First-principles data

compound  case  theory  remark  result
uptake of one C6H6O2 molecule by [NbO(OH)3(H2O)2](aq) to produce [NbO(C6H5O2)(OH)2(H2O)](aq) with loss of 2 H2O  ligand, in any protonation state: catecholate  ωB97M-V/SMD//B3LYP-D4 with 12 explicit outer waters plus a DLPNO-CCSD(T) correction found without them  not checked against measurements, and ωB97M-V/SMD's mean absolute error on binding constants is 1.8 log units  log_10 K (25 °C) 5.2
complexation reaction [Ru(OH)4(H2O)2] + HF ⇌ [RuF(OH)3(H2O)2] + H2O in aqueous medium  -  LC-ωPBE-D3(BJ)/SMD//B3LYP-D4 with no outer waters  not checked against measurements, and ωB97M-V/SMD's mean absolute error on binding constants is 8.1 log units  log_10 K (25 °C) 8.3
the aqueous equilibrium [MoO3(OH)]⁻ + C6H5NO2 ⇌ [MoO3(C6H4NO2)(H2O)]⁻  ligand, in any protonation state: picolinate  r²SCAN-D4/SMD//B3LYP-D4 with 12 explicit outer waters  not checked against measurements, and ωB97M-V/SMD's mean absolute error on binding constants is 1.8 log units  log_10 K (25 °C) -0.3
aqueous equilibrium [CrO2F3]⁻ + HF ⇌ [CrOF4(OH)]⁻  -  ωB97M-V/SMD//B3LYP-D4 with 12 explicit outer waters  not checked against measurements, and ωB97M-V/SMD's mean absolute error on binding constants is 1.8 log units; a relaxation didn't converge; a species often fell apart among outer waters  log_10 K (25 °C) -22.8; ΔrG° at 25 °C 129.9 kJ mol⁻¹
reaction of [TaO(OH)3(H2O)2] with H⁺ and Cl⁻ in water to give [TaCl(OH)4(H2O)] and H2O  -  ωB97M-V/SMD//B3LYP-D4 with 12 explicit outer waters plus a DLPNO-CCSD(T) correction found without them  not checked against measurements, and ωB97M-V/SMD's mean absolute error on binding constants is 1.8 log units  log_10 K (25 °C) -2.9
the aqueous equilibrium [TiO(H2O)5]²⁺ + H4SiO4 ⇌ [Ti(H3SiO4)(OH)(H2O)4]²⁺ + H2O  ligand, in any protonation state: silicate  ωB97M-V/SMD//B3LYP-D4 with 12 explicit outer waters  not checked against measurements, and ωB97M-V/SMD's mean absolute error on binding constants is 1.8 log units  log_10 K (25 °C) 2.6; ΔrG° at 25 °C -14.7 kJ mol⁻¹
uptake of one C6H6O molecule by [Ti(OH)4(H2O)2](aq) to produce [Ti(C6H5O)(OH)3(H2O)](aq) with loss of 2 H2O  ligand, in any protonation state: phenolate  PBE0-D3(BJ)/SMD//B3LYP-D4 with no outer waters  not checked against measurements, and ωB97M-V/SMD's mean absolute error on binding constants is 8.1 log units  log_10 K (25 °C) 3.3
reaction of [TaF5(OH)]⁻ with HF in water to give [TaF6]⁻ and H2O  -  ωB97M-V/SMD//B3LYP-D4 with no outer waters  not checked against measurements, and ωB97M-V/SMD's mean absolute error on binding constants is 8.1 log units  log_10 K (25 °C) 7.5; ΔrG° at 25 °C -42.7 kJ mol⁻¹
complexation reaction [Si(OH)4] + C2H5NO2 ⇌ [Si(C2H4NO2)(OH)3] + H2O in aqueous medium  ligand, in any protonation state: acetohydroxamate  ωB97M-V/SMD//B3LYP-D4 with no outer waters  not checked against measurements, and ωB97M-V/SMD's mean absolute error on binding constants is 8.1 log units  log_10 K (25 °C) -1.5; ΔrG° at 25 °C 8.5 kJ mol⁻¹
reaction of [VO2(OH)2]⁻ with C2H5NO2 in water to give [VO2(C2H4NO2)(OH)]⁻ and H2O  ligand, in any protonation state: glycinate  LC-ωPBE-D3(BJ)/SMD//B3LYP-D4 with no outer waters  not checked against measurements, and ωB97M-V/SMD's mean absolute error on binding constants is 8.1 log units  log_10 K (25 °C) 0.7
the aqueous equilibrium [Si(OH)4] + C6H5NO2 ⇌ [Si(C6H4NO2)(OH)3] + H2O  ligand, in any protonation state: picolinate  ωB97M-V/C-PCM//B3LYP-D4 with no outer waters  not checked against measurements, and ωB97M-V/SMD's mean absolute error on binding constants is 8.1 log units  log_10 K (25 °C) -2.1
formation of [HfCl2(OH)4]²⁻ from [HfCl(OH)5]²⁻, Cl⁻ and H⁺ in aqueous solution with release of H2O  -  LC-ωPBE-D3(BJ)/SMD//B3LYP-D4 with no outer waters and a literature proton hydration energy  not checked against measurements, and ωB97M-V/SMD's mean absolute error on binding constants is 8.1 log units  log_10 K (25 °C) 15.0
aqueous equilibrium [Hf(OH)2(H2O)6]²⁺ + HSO4⁻ + H⁺ ⇌ [Hf(SO4)(H2O)7]²⁺ + H2O  ligand, in any protonation state: sulfate  ωB97M-V/SMD//B3LYP-D4 with 12 explicit outer waters plus a DLPNO-CCSD(T) correction found without them  not checked against measurements, and ωB97M-V/SMD's mean absolute error on binding constants is 1.8 log units  log_10 K (25 °C) 9.1
complexation reaction [Ge(OH)4] + C6H6O2 ⇌ [Ge(C6H4O2)(OH)2(H2O)] + H2O in aqueous medium  ligand, in any protonation state: catecholate  DLPNO-CCSD(T)/CBS//B3LYP-D4 plus ωB97M-V/SMD solvation with no outer waters  not checked against measurements, and ωB97M-V/SMD's mean absolute error on binding constants is 8.1 log units  log_10 K (25 °C) -2.7
aqueous-phase conversion of [TiO(OH)4]²⁻ to [Ti(C6H5O7)(OH)3]²⁻ with uptake of one C6H8O7 and release of 2 H2O  ligand, in any protonation state: citrate  r²SCAN-D4/SMD//B3LYP-D4 with 12 explicit outer waters  not checked against measurements, and ωB97M-V/SMD's mean absolute error on binding constants is 1.8 log units  log_10 K (25 °C) 18.2
complexation reaction [TiF(OH)3(H2O)2] + HF ⇌ [TiF2(OH)2(H2O)2] + H2O in aqueous medium  -  PBE0-D3(BJ)/SMD//B3LYP-D4 with 12 explicit outer waters  not checked against measurements, and ωB97M-V/SMD's mean absolute error on binding constants is 1.8 log units  log_10 K (25 °C) 7.0
the aqueous equilibrium [Ti(OH)4(H2O)2] + HNO2 ⇌ [Ti(NO2)(OH)3(H2O)] + 2 H2O  ligand, in any protonation state: nitrite  r²SCAN-D4/SMD//B3LYP-D4 with 12 explicit outer waters  not checked against measurements, and ωB97M-V/SMD's mean absolute error on binding constants is 1.8 log units  log_10 K (25 °C) 5.5
reaction of [TeOF4(OH)]⁻ with HF in water to give [TeOF5]⁻ and H2O  -  LC-ωPBE-D3(BJ)/SMD//B3LYP-D4 with no outer waters  not checked against measurements, and ωB97M-V/SMD's mean absolute error on binding constants is 8.1 log units  log_10 K (25 °C) 1.3
uptake of one C7H6O3 molecule by [Ti(OH)4(H2O)2](aq) to produce [Ti(C7H4O3)(OH)2(H2O)2](aq) with loss of 2 H2O  ligand, in any protonation state: salicylate  r²SCAN-D4/SMD//B3LYP-D4 with 12 explicit outer waters  not checked against measurements, and ωB97M-V/SMD's mean absolute error on binding constants is 1.8 log units  log_10 K (25 °C) 9.0
complexation reaction [As(OH)3] + C2H5NO2 ⇌ [As(C2H4NO2)(OH)2] + H2O in aqueous medium  ligand, in any protonation state: glycinate  LC-ωPBE-D3(BJ)/SMD//B3LYP-D4 with no outer waters  not checked against measurements, and ωB97M-V/SMD's mean absolute error on binding constants is 8.1 log units  log_10 K (25 °C) -6.7
aqueous equilibrium [NbO(OH)4(H2O)]⁻ + C3H4O4 ⇌ [NbO(C3H2O4)(OH)2(H2O)]⁻ + 2 H2O  ligand, in any protonation state: malonate  r²SCAN-D4/SMD//B3LYP-D4 with no outer waters  not checked against measurements, and ωB97M-V/SMD's mean absolute error on binding constants is 8.1 log units  log_10 K (25 °C) 12.9
uptake of one C6H5NO2 molecule by [WO2(OH)2(H2O)2](aq) to produce [WO2(C6H4NO2)(OH)(H2O)](aq) with loss of 2 H2O  ligand, in any protonation state: picolinate  DLPNO-CCSD(T)/CBS//B3LYP-D4 plus ωB97M-V/SMD solvation with no outer waters  not checked against measurements, and ωB97M-V/SMD's mean absolute error on binding constants is 8.1 log units  log_10 K (25 °C) 7.8
the aqueous equilibrium [TaOCl(OH)3(H2O)]⁻ + Cl⁻ + H⁺ ⇌ [TaCl2(OH)4]⁻ + H2O  -  r²SCAN-D4/SMD//B3LYP-D4 with no outer waters and a literature proton hydration energy  not checked against measurements, and ωB97M-V/SMD's mean absolute error on binding constants is 8.1 log units  log_10 K (25 °C) 8.8
reaction of [SiO(OH)3]⁻ with C3H4O4 in water to give [Si(C3H2O4)(OH)3]⁻ and H2O  ligand, in any protonation state: malonate  PBE0-D3(BJ)/SMD//B3LYP-D4 with no outer waters  not checked against measurements, and ωB97M-V/SMD's mean absolute error on binding constants is 8.1 log units  log_10 K (25 °C) 6.4